With TPSS, we obtain for TiZrSnC (P63mc) a volume of 16.4 Å^3/atom.

Calculations on Be2CdZn2S5 (R3m, no. 160) (at 4 gigapascals) with PET-OMAD-S (machine-learned potential) yield a volume of 17.3 Å^3/atom.

Calculations on Na2MgZrS4 (P2/m, no. 10) with MS0 yield a volume of 20.0 Å^3/atom.

Calculations on CaLa2PtN (P4/mmm, no. 123) with HISS yield a volume of 23.7 Å^3/atom.

Calculations on In2Al2As3P (R3m) with hybrid DFT (HSE06) yield a volume of 24.9 Å^3/atom.

Calculations on RbKS5 (Cm, no. 8) with DFT-PBEsol yield a volume of 30.1 Å^3/atom.

With hybrid DFT (HSE06), we obtain for BaAg2SiSe4 (I-42m, no. 121) (+0.5% isotropic strain within the (001) plane) a volume of 26.6 Å^3/atom.

Calculations on Y6C3Se2S (C2/m, no. 12) (+0.5% isotropic strain within the (001) plane) with PET-MAD-S 1.6 (machine-learned potential) yield a volume of 20.0 Å^3/atom.